DFT results

With r2SCAN meta-GGA, we obtain for orthorhombic NbRh₂Pd₂ (Cmcm) an absorption of a small sphere in water (400 to 700 nm) of 7.7 μm²/μm³ and an absorption of a small sphere in water (700 to 1350 nm) of 3.0 μm²/μm³.
Calculations on monoclinic Y₆GeTe₂Se₃ (C2/m) with r2SCAN+rVV10 yield an absorption of a small sphere in water (400 to 700 nm) of 18 μm²/μm³ and an absorption of a small sphere in water (700 to 1350 nm) of 19 μm²/μm³.
With r2SCAN meta-GGA, we obtain for Sc4RhIr3 (I4/mmm) an absorption of a small sphere in water (400 to 700 nm) of 24 μm²/μm³ and an absorption of a small sphere in water (700 to 1350 nm) of 3.9 μm²/μm³.
Calculations on orthorhombic BaAg₄Ga₂ (Cmmm) with r2SCAN meta-GGA yield an absorption of a small sphere in water (400 to 700 nm) of 22 μm²/μm³ and an absorption of a small sphere in water (700 to 1350 nm) of 6.6 μm²/μm³.
Calculations on BiAs (R3m) with r2SCAN+rVV10 yield an absorption of a small sphere in water (400 to 700 nm) of 5.9 μm²/μm³ and an absorption of a small sphere in water (700 to 1350 nm) of 1.9 μm²/μm³.
Calculations on ScRhCuZn (F-43m) with r2SCAN meta-GGA yield an absorption of a small sphere in water (400 to 700 nm) of 20 μm²/μm³ and an absorption of a small sphere in water (700 to 1350 nm) of 6.8 μm²/μm³.
Calculations on tetragonal Ca₂Pd₉Bi (P4/mmm) with r2SCAN meta-GGA yield an absorption of a small sphere in water (400 to 700 nm) of 17 μm²/μm³ and an absorption of a small sphere in water (700 to 1350 nm) of 4.9 μm²/μm³.
Calculations on trigonal Cr₃NiSb₄ (P3̄m1) with r2SCAN meta-GGA yield an absorption of a small sphere in water (400 to 700 nm) of 14 μm²/μm³ and an absorption of a small sphere in water (700 to 1350 nm) of 5.8 μm²/μm³.
Calculations on cubic Ba₄Sc₃UO₁₂ (Im3̄m) with r2SCAN meta-GGA yield an absorption of a small sphere in water (400 to 700 nm) of 2.1 μm²/μm³ and an absorption of a small sphere in water (700 to 1350 nm) of 2.7 μm²/μm³.
Calculations on monoclinic ZrPd₂Au₂ (C2/m) with r2SCAN meta-GGA yield an absorption of a small sphere in water (400 to 700 nm) of 11 μm²/μm³ and an absorption of a small sphere in water (700 to 1350 nm) of 5.8 μm²/μm³.
With r2SCAN meta-GGA, we obtain for monoclinic Zr₃Cu₂Al₄ (C2/m) an absorption of a small sphere in water (400 to 700 nm) of 15 μm²/μm³ and an absorption of a small sphere in water (700 to 1350 nm) of 5.9 μm²/μm³.
With r2SCAN meta-GGA, we obtain for tetragonal RhPt₅Zn₄ (P4/mmm) an absorption of a small sphere in water (400 to 700 nm) of 17 μm²/μm³ and an absorption of a small sphere in water (700 to 1350 nm) of 4.5 μm²/μm³.
Calculations on L12 DyAl₃ with r2SCAN meta-GGA yield an absorption of a small sphere in water (400 to 700 nm) of 8.8 μm²/μm³ and an absorption of a small sphere in water (700 to 1350 nm) of 5.6 μm²/μm³.
Calculations on tetragonal La₂MgZrO (P4/mmm) with r2SCAN meta-GGA yield an absorption of a small sphere in water (400 to 700 nm) of 19 μm²/μm³ and an absorption of a small sphere in water (700 to 1350 nm) of 6.0 μm²/μm³.
With r2SCAN meta-GGA, we obtain for MnNi6Sn (P-6m2) an absorption of a small sphere in water (400 to 700 nm) of 17 μm²/μm³ and an absorption of a small sphere in water (700 to 1350 nm) of 4.1 μm²/μm³.
With r2SCAN meta-GGA, we obtain for rhombohedral ZrMoC₂ (R3̄m) an absorption of a small sphere in water (400 to 700 nm) of 15 μm²/μm³ and an absorption of a small sphere in water (700 to 1350 nm) of 4.4 μm²/μm³.